short-circuited Rh(111)/Hf0.5Zr0.5O2(111)/Rh(111) capacitor with the film in the ferroelectric Pca2_1 phase, 6 cation planes thick, ordered alloy, fcc Rh strained to fit the film, abrupt single-domain model, polarization counted from cubic fluorite, polarized from bottom to top, with one O vacancy just under cation plane 6 from the bottom (by its place in the cubic fluorite), on a site that is threefold in the bulk, one per 45 Å², neutral cell, planes counted from the interface that the polarization points away from / r2SCAN+rVV10 (remark: not checked against measurements) / layer-resolved defect-induced band shift vs. EF (cation layer 1) -0.12 eV / layer-resolved defect-induced band shift vs. EF (cation layer 2) -0.24 eV / layer-resolved defect-induced band shift vs. EF (cation layer 3) -0.39 eV / layer-resolved defect-induced band shift vs. EF (cation layer 4) -0.49 eV / layer-resolved defect-induced band shift vs. EF (cation layer 5) -0.58 eV / layer-resolved defect-induced band shift vs. EF (cation layer 6) 0.00 eV